Pb<sub>3</sub>SnSSe<sub>3</sub> (No. 25), neutral Se-site vacancy (site 3 of 3), supercell size: 32 atoms, reference: pure elements; MACE-MPA-0 (machine-learned potential); defect formation energy: 1.96 eV
MgCd<sub>2</sub>S<sub>2</sub>Te (No. 156), neutral Cd-site vacancy (next to 4 S), supercell size: 24 atoms, reference: pure elements; r2SCAN (remark: doubtful); defect formation energy: 3.26 eV
Ta<sub>5</sub>MoN<sub>6</sub> (No. 157), neutral H in an interstitial position, supercell size: 36 atoms, reference: pure elements; SevenNet-l3i5 (machine-learned potential); defect formation energy: 1.14 eV
CaZnIn (No. 62), neutral In on the Zn site, supercell size: 24 atoms, reference: pure elements; HSE06 (remark: doubtful: it includes the strain energy of another functional's geometry); defect formation energy: -0.14 eV
K<sub>3</sub>BiAs<sub>6</sub>Se<sub>12</sub> (No. 147), neutral Se on the As site, supercell size: 44 atoms, reference: pure elements; MACE-MPA-0 (machine-learned potential); defect formation energy: 0.87 eV
Mg<sub>3</sub>Ag<sub>12</sub>Al (No. 123), neutral Mg on the Ag site (site 4 of 5), supercell size: 32 atoms, reference: pure elements; PBEsol; defect formation energy: -0.04 eV
Fe<sub>3</sub>Co<sub>2</sub>Pt<sub>3</sub>Ni<sub>4</sub> (No. 6), neutral Co-site vacancy (next to 4 Fe, 5 Ni and 3 Pt), supercell size: 24 atoms, reference: pure elements; HSE06 (remark: doubtful: it includes the strain energy of another functional's geometry); defect formation energy: 1.91 eV
CuCoNiS4 (#74), neutral copper monovacancy, 28-atom cell, from the pure elements; PBEsol; defect formation energy: 1.16 eV
Ca<sub>2</sub>La<sub>3</sub>Sn<sub>3</sub> (No. 193), neutral Ca-site vacancy, supercell size: 32 atoms, reference: pure elements; PET-OMAD-S (machine-learned potential); defect formation energy: 1.63 eV
GdFeSi (P4/nmm), neutral Fe vacancy, 24-atom cell, from the pure elements; PBEsol; defect formation energy: 1.56 eV
Hf<sub>3</sub>PdNiAuAl<sub>3</sub> (No. 143), neutral H in an interstitial position, supercell size: 27 atoms, reference: pure elements; rMS-RPBEl (remark: doubtful: it includes the strain energy of another functional's geometry); defect formation energy: 0.26 eV
Y4Se3S (Pm-3m), neutral Se vacancy, 32-atom cell, from the pure elements; PBEsol; defect formation energy: 3.70 eV
Ti6Bi2As (P31m), neutral As-on-Bi antisite, 27-atom cell, from the pure elements; r2SCAN; defect formation energy: -1.68 eV
Nb<sub>2</sub>RhAl<sub>3</sub> (No. 194), neutral Nb on the Rh site, supercell size: 36 atoms, reference: pure elements; r2SCAN+SOC; defect formation energy: 2.91 eV
Ca<sub>2</sub>HfZrSb<sub>4</sub> (No. 10), neutral Sb on the Hf site, supercell size: 32 atoms, reference: pure elements; rSCAN (remark: doubtful: it includes the strain energy of another functional's geometry); defect formation energy: 2.36 eV
RhCoZnGa (No. 216), neutral Ga on the Rh site, supercell size: 32 atoms, reference: pure elements; r2SCAN (remark: doubtful); defect formation energy: 1.62 eV